SrTa2O6 (C2/m) / r2SCAN meta-GGA / average LO phonon energy: 68 meV
Ho₃CuSiS₇ (P6₃) / r2SCAN meta-GGA / average LO phonon energy: 31 meV
pyrite-type PtP₂ / r2SCAN meta-GGA / average LO phonon energy: 40 meV
CdZnTe₂ (P4̄m2) / r²SCAN+rVV10 and r²SCAN / average LO phonon energy: 23 meV
pyrite-type PtN₂ / r2SCAN meta-GGA / average LO phonon energy: 58 meV
MgZnS2 (Pmn21) / r2SCAN meta-GGA / average LO phonon energy: 47 meV
YIn(AsO₄)₂ (I4̄m2) / r2SCAN meta-GGA / average LO phonon energy: 60 meV
AgRhSnS4 (Imma) / r2SCAN meta-GGA / average LO phonon energy: 25 meV